Formula & Case & Theory & Remark & Barrier for the whole wall to move one step [mJ/m²] \\
\hline
(10-10)-oriented 180° wall in LiTaO3 (R3c) & X-type domain wall, biaxial strain +2% (⊥ c) & HSE06 on r2SCAN+rVV10 geometries & not checked against measurements; the cell's two walls differ & 7.7 \\